The Ge_As defect in triclinic CuCo2As2O8 (P-1) (substituted fraction x = 1/8) was studied in DFT-PBEsol, where its net spin magnetization integrated over the cell equals 29 μB and its highest spin moment of any atom equals 2.632 μB.

The Zn_Al defect (site 2 of 2) in rhombohedral ScAl2GaO6 (R3) (substituted fraction x = 1/8) was studied in DFT-r2SCAN, where its net spin magnetization integrated over the cell equals 1 μB and its highest spin moment of any atom equals 0.100 μB.